{"compound": "cubic copper selenophosphate (Cu₃PSe₄)", "space_group": "P-43m, no. 215", "system": "+1% biaxial strain parallel to (001)", "method": "HSE06", "energy relative to the unstrained structure [meV atom⁻¹]": 0.930, "average in-plane stress (σ_xx + σ_yy)/2 (tensile > 0) [GPa]": 0.705}
{"compound": "monoclinic O₇Sc₂Ti₂", "space_group": "C2/m, no. 12", "method": "r2SCAN", "remark": "doubtful: two programs disagree under PBEsol", "lattice thermal conductivity at 300 K, averaged over x, y and z [W m⁻¹ K⁻¹]": 7.204, "directionally averaged lattice thermal conductivity at 300 K without isotope scattering [W m⁻¹ K⁻¹]": 7.215}
{"compound": "hexagonal AsRhSr", "space_group": "P6₃/mmc, no. 194", "method": "HSE12s", "average volume per atom [Å^3/atom]": 23.0}
{"compound": "NaMgLaAg", "space_group": "F-43m", "method": "PBEsol", "remark": "without LO-TO splitting", "highest optical phonon frequency at Γ [cm^-1]": 198}
{"compound": "Fe3Co4Ge2", "space_group": "P-3m1", "method": "PBEsol+SOC", "theoretical energy band gap [eV]": 0.00}
{"compound": "orthorhombic CoMo₂Pt", "space_group": "Pmm2, no. 25", "method": "PBEsol", "heat of formation [eV atom⁻¹]": -0.16}
{"compound": "trigonal BaCaPb₂Zn₂", "space_group": "P-3m1, no. 164", "method": "PBEsol", "average volume per atom [Å^3/atom]": 27.5}
{"compound": "trigonal Au₂Hg₂MgY", "space_group": "P-3m1, no. 164", "method": "PBEsol", "average volume per atom [Å^3/atom]": 20.7}
{"compound": "orthorhombic AgI₅Na₄", "space_group": "Immm, no. 71", "method": "r2SCAN+D4", "heat of formation [eV atom⁻¹]": -1.40}
{"compound": "tetragonal MoNTi", "space_group": "P4/nmm, no. 129", "method": "HSE06", "theoretical energy band gap [eV]": 0.00}
{"compound": "tetragonal BeMgSe₂", "space_group": "I-42d, no. 122", "method": "PET-OMAD-S (machine-learned potential)", "heat of formation [eV atom⁻¹]": -0.98}
{"compound": "Al5BiAs2Se3", "space_group": "Pmm2", "method": "PBEsol", "compression modulus [GPa]": 44}